Computed values

r²SCAN-D4/SMD//B3LYP-D4 run on the aqueous cleavage of the Si-N bond of Si(NH2)3-NH2 (a cluster model of silicon nitride) by F⁻, 4 further explicit waters, etchant at 1 mol/L, associative path (remark: this method missed its lab check) finished: reactant-complex free energy at 25 °C, referenced to the free reactants = 13.7 kJ/mol, ΔG of TS1 for Si-F bond formation at 25 °C with respect to the separate reactants = 47.1 kJ/mol, relative Gibbs energy of intermediate 1 (adduct, 25 °C, separated reactants = 0) = 32.6 kJ/mol, Gibbs free energy of the second transition state (H transfer) relative to the separated reactants at 25 °C = 28.8 kJ/mol, Gibbs free energy change from the separated reactants to the second intermediate, an adduct, at 25 °C = 16.2 kJ/mol, free energy of adduct intermediate IM3 with respect to the isolated reactants at 25 °C = 16.9 kJ/mol
LAK on r²SCAN geometries run on amorphous In-Ga-Zn oxide (In:Ga:Zn = 1:3:6), O atom (bonded to 1 In and 3 Zn at 1.92 to 2.13 Å), defect-free, quenched sample 5 (remark: such values missed their lab check; a learned potential made the glass) finished: ¹⁷O C_Q = -1.72 MHz
r²SCAN with semicore states run on a-InGaZnO (In:Ga:Zn = 2:1:3), O atom (bonded to 3 In and 1 Zn at 2.00 to 2.27 Å), pristine, quenched model 3 (remark: such values missed their lab check; a learned potential made the glass) finished: ¹⁷O C_Q = 4.22 MHz
r2SCAN run on W2N (ditungsten nitride) (I41/amd, no. 141), Fe replacing W (Fe_W) (remark: not checked against measurements; the host's order may not be its lowest; the ideal crystal is unstable in this method) finished: dissolution energy of Fe with elemental bulk Fe and W as reference states = -0.18 eV